DFT results

[transition-state theory on RPBE//r2SCAN+rVV10] bare AlN(10-10), reaction Mg (adatom) + Al (top layer) → Mg (top layer) + Al (adatom) (an adatom's exchange into the top layer), 1.23 nm² cell (remark: not checked against measurements): decadic logarithm of the kinetic constant in 1/s for an intermediate crossing the barrier at 1100 °C = 7.5, decadic logarithm of the kinetic constant in 1/s for an intermediate crossing the barrier at 1350 °C = 8.3, decadic logarithm of the kinetic constant in 1/s for an intermediate crossing the barrier at 1600 °C = 9.0